Calculated properties

DFT (r2SCAN) gives an N dangling bond (backed by two Si and one Ga) near the interface of Si3N4 on the polar faces of Al0.25Ga0.75N (1.1 Å into the amorphous Si3N4 from interface 1, the metal face, (0001), of Al0.25Ga0.75N against Si3N4, total charge 0, reaction: N-H + H′2 → N-H′ + HH′) (remark: one path at one site in one model; an end point may not be fully relaxed; not checked against measurements) a final-state energy relative to the isolated neutral passivated site and gas-phase H2 of 1.74 eV.
hybrid DFT (HSE06) predicts that a •N≡Si2Ga center near the Si3N4 interface with polar GaN surfaces (1.3 Å into the amorphous Si3N4 from interface 1, the Ga face, (0001), of GaN against Si3N4, total charge 0, reaction: N-H + H′2 → N-H′ + HH′) (remark: one path at one site in one model; an end point may not be fully relaxed; the path dips below its end; not checked against measurements) has a final-state energy relative to the isolated neutral passivated site and gas-phase H2 of 1.24 eV.